harmonic transition-state theory on r2SCAN+rVV10//rev-vdW-DF2 predicts that the reaction N2H4* → 2 NH2* on Ir(111) precovered with 7.8 F per nm² (1.03 nm² cell) (remark: the same calculation in rev-vdW-DF2 missed its lab check on clean surfaces' barriers) has a 200 °C forward rate constant, log10(k/s⁻¹) of 5.3, a 300 °C forward rate constant, log10(k/s⁻¹) of 6.8, a 400 °C forward rate constant, log10(k/s⁻¹) of 7.9 and a log10 of the backward rate constant in site⁻¹ s⁻¹ at 300 °C and unit coverages of 5.6.

harmonic transition-state theory on r2SCAN+rVV10//rev-vdW-DF2 gives the reaction Hf(HN(CH3)2)(N(CH3)2)3N* → Hf(N(CH3)2)3N* + HN(CH3)2* on Hf/N-terminated HfN(100) (remark: the same calculation in rev-vdW-DF2 missed its lab check on barriers; only an estimate, as no saddle converged) a 200 °C forward rate constant, log10(k/s⁻¹) of 3.6, a 300 °C forward rate constant, log10(k/s⁻¹) of 5.7, a 400 °C forward rate constant, log10(k/s⁻¹) of 7.1 and a log10 of the backward rate constant in site⁻¹ s⁻¹ at 300 °C and unit coverages of 1.5.

harmonic transition-state theory on optB88-vdW//rev-vdW-DF2 predicts that the reaction Ti(CH3CH(CH3)O)2* + H* → Ti(CH3CH(CH3)O)* + CH3CH(CH3)OH* on Si/Ti-terminated C54-TiSi2(131) (axes a < b < c) (remark: the same calculation in rev-vdW-DF2 missed its lab check on barriers; no saddle was found on the path) has a log10 k_fwd (s⁻¹ per site, unit coverages) at 200 °C of -11.0, a log10 k_fwd (s⁻¹ per site, unit coverages) at 300 °C of -6.6, a log10 k_fwd (s⁻¹ per site, unit coverages) at 400 °C of -3.5 and a log10 of the backward rate constant in site⁻¹ s⁻¹ at 300 °C and unit coverages of 9.4.

harmonic transition-state theory on r2SCAN+rVV10//rev-vdW-DF2 gives the reaction CH3CCC(CH3)O* → CH3CCCCH3* + O* on Co/Si-terminated CoSi2(110) (remark: the same calculation in rev-vdW-DF2 missed its lab check on barriers; the saddle has no imaginary mode on a rigid slab) a 200 °C forward rate constant, log10(k/s⁻¹) of 5.8, a 300 °C forward rate constant, log10(k/s⁻¹) of 6.9, a 400 °C forward rate constant, log10(k/s⁻¹) of 7.6, a log10 of the backward rate constant in site⁻¹ s⁻¹ at 300 °C and unit coverages of -1.1 and a log10 of the probability of reaction per surface impingement from the gas at 300 °C of 0.0.

harmonic transition-state theory on RPBE//rev-vdW-DF2 predicts that the WOF4* → WOF3* + F* step on Si-terminated t-WSi2(112) at a N(CH3)2 precoverage of 3.2 nm⁻² (surface cell area 1.24 nm²) (remark: DFT didn't follow the whole path; may be too fast, as any rise to the separated fragments isn't counted; the reactant is unbound in this method, so this means little) has a 200 °C forward rate constant, log10(k/s⁻¹) of 3.4, a 300 °C forward rate constant, log10(k/s⁻¹) of 4.9 and a 400 °C forward rate constant, log10(k/s⁻¹) of 5.9.

harmonic transition-state theory on RPBE//rev-vdW-DF2 gives the reaction Ru(acac)3* → Ru(CH3C(O)CHC(CH2)O)(acac)2* + H* on Ru(10-15) precovered with 1.2 acac per nm² (1.69 nm² cell, acac: acetylacetonate) (remark: may be too fast, as any rise to the separated fragments isn't counted; the reactant is unbound in this method, so this means little) a 200 °C forward rate constant, log10(k/s⁻¹) of 9.5, a 300 °C forward rate constant, log10(k/s⁻¹) of 10.1 and a 400 °C forward rate constant, log10(k/s⁻¹) of 10.5.

harmonic transition-state theory on r2SCAN+rVV10//rev-vdW-DF2 gives the dissociation of adsorbed Al(C2H5)3F into adsorbed Al(C2H5)3 and F on the Al/Ru-terminated RuAl(110) surface (remark: the same calculation in rev-vdW-DF2 missed its lab check on barriers; a bond is so stretched that an adsorbate may be little more than its pieces; the slab's lower magnetic state isn't used) a 200 °C forward rate constant, log10(k/s⁻¹) of 9.3, a 300 °C forward rate constant, log10(k/s⁻¹) of 9.9 and a 400 °C forward rate constant, log10(k/s⁻¹) of 10.3.

harmonic transition-state theory on RPBE//rev-vdW-DF2 predicts that CH3CH2I* → C2H5* + I* on Rh(111) precovered with 6.0 Cl/nm² (surface cell area 1.01 nm²) has a 200 °C forward rate constant, log10(k/s⁻¹) of 0.5, a 300 °C forward rate constant, log10(k/s⁻¹) of 2.6, a 400 °C forward rate constant, log10(k/s⁻¹) of 4.0 and a log10 of the backward rate constant in site⁻¹ s⁻¹ at 300 °C and unit coverages of -0.1.

harmonic transition-state theory on RPBE//rev-vdW-DF2 predicts that SiH3CH3* → CH3* + SiH3* on F-precovered, Si-terminated Mo3Si(110) (17.7 F/nm²) (surface cell area 1.35 nm²) (remark: the surface itself rearranges; the layer rearranges into a higher form than its reference, and a lower one may exist; only an estimate, as no saddle converged; the reactant is unbound in this method, so this means little) has a 200 °C forward rate constant, log10(k/s⁻¹) of -38.5, a 300 °C forward rate constant, log10(k/s⁻¹) of -30.0 and a 400 °C forward rate constant, log10(k/s⁻¹) of -24.1.

harmonic transition-state theory on optB88-vdW//rev-vdW-DF2 gives the reaction ZrCpCl3* → ZrCpCl2* + Cl* on Al-terminated D023-ZrAl3(110) (remark: the same calculation in rev-vdW-DF2 missed its lab check on barriers) a 200 °C forward rate constant, log10(k/s⁻¹) of 11.5, a 300 °C forward rate constant, log10(k/s⁻¹) of 11.7, a 400 °C forward rate constant, log10(k/s⁻¹) of 11.9, a log10 of the backward rate constant in site⁻¹ s⁻¹ at 300 °C and unit coverages of 7.4 and a log10 of the probability of reaction per surface impingement from the gas at 300 °C of 0.0.

harmonic transition-state theory on RPBE//rev-vdW-DF2 gives the AlH3Cl* + Cu* → AlH2Cl* + CuH* step on Al/Cu-terminated η2-phase CuAl(001) in the b < c < a axis setting (remark: no saddle was found on the path) a log10 k_fwd (s⁻¹ per site, unit coverages) at 200 °C of 6.4, a log10 k_fwd (s⁻¹ per site, unit coverages) at 300 °C of 7.6, a log10 k_fwd (s⁻¹ per site, unit coverages) at 400 °C of 8.4 and a log10 of the backward rate constant in site⁻¹ s⁻¹ at 300 °C and unit coverages of 4.5.

harmonic transition-state theory on RPBE//rev-vdW-DF2 gives the reaction HiPr-amd* → iPr-amd* + H* on Ni/Si-terminated NiSi(010) (axes b < a < c) (HiPr-amd: N,N'-diisopropylacetamidine, iPr-amd: N,N'-diisopropylacetamidinate) (remark: may include a sideways shift of the top layer, which this method favours) a 200 °C forward rate constant, log10(k/s⁻¹) of 1.4, a 300 °C forward rate constant, log10(k/s⁻¹) of 3.4, a 400 °C forward rate constant, log10(k/s⁻¹) of 4.9, a log10 of the backward rate constant in site⁻¹ s⁻¹ at 300 °C and unit coverages of -2.2 and a log10 of the probability of reaction per surface impingement from the gas at 300 °C of -14.7.

harmonic transition-state theory on rev-vdW-DF2 predicts that the elementary step Mo(C6H6)* + * → Mo* + C6H6* on Mo(321) (remark: this method missed its lab check on barriers; an adsorbate's ring lies on the surface, and has nearly left its metal) has a 200 °C forward rate constant, log10(k/s⁻¹) of 8.2, a 300 °C forward rate constant, log10(k/s⁻¹) of 9.1 and a 400 °C forward rate constant, log10(k/s⁻¹) of 9.7.

harmonic transition-state theory on optB88-vdW//rev-vdW-DF2 gives CO2(ads) → CO(ads) + O(ads) on tetragonal MoSi2(112) (Si termination, O precoverage 12.1 nm⁻²) (surface cell area 1.24 nm²) (remark: the same calculation in rev-vdW-DF2 missed its lab check on clean surfaces' barriers; the surface itself rearranges; the layer rearranges into a higher form than its reference, and a lower one may exist; the layer has a lower arrangement that the search missed; the barrier may be too high, as the path starts above the reactants' lowest state; may include a further rebuilding of the surface) a 200 °C forward rate constant, log10(k/s⁻¹) of 8.2, a 300 °C forward rate constant, log10(k/s⁻¹) of 9.6 and a 400 °C forward rate constant, log10(k/s⁻¹) of 10.5.

harmonic transition-state theory on rev-vdW-DF2 gives the reaction Ni(iPr-amd)* + H* → Ni* + HiPr-amd* on Al-terminated Ni2Al3(10-11) (HiPr-amd: N,N'-diisopropylacetamidine, iPr-amd: N,N'-diisopropylacetamidinate) (remark: this method missed its lab check on barriers) a log10 k_fwd (s⁻¹ per site, unit coverages) at 200 °C of -5.2, a log10 k_fwd (s⁻¹ per site, unit coverages) at 300 °C of -2.1, a log10 k_fwd (s⁻¹ per site, unit coverages) at 400 °C of 0.2 and a log10 of the backward rate constant in site⁻¹ s⁻¹ at 300 °C and unit coverages of 4.4.

harmonic transition-state theory on RPBE//rev-vdW-DF2 predicts that the reaction HfCpCl3* → Hf(cyclo[CCHCHCHCH])Cl3* + H* on Si-terminated HfSi(210) (axes b < c < a) (remark: the barrier may be too low, as DFT didn't follow the whole path) has a 200 °C forward rate constant, log10(k/s⁻¹) of 5.5, a 300 °C forward rate constant, log10(k/s⁻¹) of 6.8, a 400 °C forward rate constant, log10(k/s⁻¹) of 7.8 and a log10 of the probability of reaction per surface impingement from the gas at 300 °C of -8.7.

harmonic transition-state theory on optB88-vdW//rev-vdW-DF2 predicts that the reaction Sc(N(CH3)2)3* → Sc(N(CH3)2)2* + N(CH3)2* on Al/Sc-terminated Al3Sc(111) precovered with 3.4 N(CH3)2 per nm² (surface cell area 2.03 nm²) (remark: the same calculation in rev-vdW-DF2 missed its lab check on clean surfaces' barriers; the layer rearranges into a higher form than its reference, and a lower one may exist; an adsorbed state may be short-lived; may be too fast, as any rise to the separated fragments isn't counted) has a 200 °C forward rate constant, log10(k/s⁻¹) of 1.5, a 300 °C forward rate constant, log10(k/s⁻¹) of 3.5 and a 400 °C forward rate constant, log10(k/s⁻¹) of 4.9.

harmonic transition-state theory on rev-vdW-DF2 gives loss of one H atom from adsorbed CH3C(CH2)CH3 to the surface, forming CH3C(CH)CH3* and H*, on Si-terminated Mo5Si3(110) (remark: this method missed its lab check on barriers) a 200 °C forward rate constant, log10(k/s⁻¹) of 6.0, a 300 °C forward rate constant, log10(k/s⁻¹) of 7.2, a 400 °C forward rate constant, log10(k/s⁻¹) of 8.1, a log10 of the backward rate constant in site⁻¹ s⁻¹ at 300 °C and unit coverages of 8.0 and a log10 of the probability of reaction per surface impingement from the gas at 300 °C of -0.1.

harmonic transition-state theory on rev-vdW-DF2 gives Al(C2H5)(acac)* → Al(C2H5)* + acac* over the Al-terminated NiAl(100) slab (acac: acetylacetonate) (remark: this method missed its lab check on barriers; the saddle has no imaginary mode on a rigid slab) a 200 °C forward rate constant, log10(k/s⁻¹) of 3.5, a 300 °C forward rate constant, log10(k/s⁻¹) of 5.3, a 400 °C forward rate constant, log10(k/s⁻¹) of 6.6 and a log10 of the backward rate constant in site⁻¹ s⁻¹ at 300 °C and unit coverages of 5.4.

harmonic transition-state theory on RPBE//rev-vdW-DF2 predicts that the reaction CCHCHCHCCHCHC* → CCHCHCCCHCHC* + H* on Pt(111) has a 200 °C forward rate constant, log10(k/s⁻¹) of 9.5, a 300 °C forward rate constant, log10(k/s⁻¹) of 10.2, a 400 °C forward rate constant, log10(k/s⁻¹) of 10.7 and a log10 of the backward rate constant in site⁻¹ s⁻¹ at 300 °C and unit coverages of 6.5.

harmonic transition-state theory on optB88-vdW//rev-vdW-DF2 predicts that the surface reaction SiH3Cl* → SiH2Cl* + H* on CsCl-type RuSi (110), Ru/Si-terminated, carrying 14.4 Si per nm² beforehand (surface cell area 0.97 nm²) (remark: the same calculation in rev-vdW-DF2 missed its lab check on clean surfaces' barriers) has a 200 °C forward rate constant, log10(k/s⁻¹) of 3.5, a 300 °C forward rate constant, log10(k/s⁻¹) of 4.9, a 400 °C forward rate constant, log10(k/s⁻¹) of 5.9 and a log10 of the probability of reaction per surface impingement from the gas at 300 °C of -7.0.

harmonic transition-state theory on r2SCAN+rVV10//rev-vdW-DF2 gives the reaction CHCCC* → CCCC* + H* on Sc/Si-terminated ScSi(010) (axes c < a < b) (remark: the same calculation in rev-vdW-DF2 missed its lab check on barriers) a 200 °C forward rate constant, log10(k/s⁻¹) of 0.6, a 300 °C forward rate constant, log10(k/s⁻¹) of 2.8, a 400 °C forward rate constant, log10(k/s⁻¹) of 4.3 and a log10 of the backward rate constant in site⁻¹ s⁻¹ at 300 °C and unit coverages of 2.4.

harmonic transition-state theory on RPBE//rev-vdW-DF2 gives the reaction SiH3CH3* → CH3* + SiH3* on Si-terminated IrSi(011) (axes b < a < c) precovered with 8.9 CH3 per nm² (surface cell area 1.57 nm²) (remark: the layer rearranges into a lower form than its reference; the layer has a lower arrangement that the search missed; the barrier may be too high, as the path starts above the reactants' lowest state; counts from the reactant's rearranged layer; the top may be too high, as its layer is in a higher form than the reactant's; the barrier may be too low, as DFT didn't follow the whole path; the reactant is unbound in this method, so this means little) a 200 °C forward rate constant, log10(k/s⁻¹) of -24.7, a 300 °C forward rate constant, log10(k/s⁻¹) of -18.2 and a 400 °C forward rate constant, log10(k/s⁻¹) of -13.6.

harmonic transition-state theory on rev-vdW-DF2 gives the reaction Pt(CH3)3(Cp)* → Pt(CH3)2(Cp)* + CH3* on Si-terminated PtSi(011) (axes b < a < c) precovered with 3.8 N(CH3)2 per nm² (surface cell area 1.58 nm²) (remark: this method missed its lab check on clean surfaces' barriers; may be too fast, as any rise to the separated fragments isn't counted) a 200 °C forward rate constant, log10(k/s⁻¹) of 2.0, a 300 °C forward rate constant, log10(k/s⁻¹) of 3.8, a 400 °C forward rate constant, log10(k/s⁻¹) of 5.0 and a common logarithm of the reaction probability per surface collision from the gas phase at 300 °C, layer blocking not included of -10.3.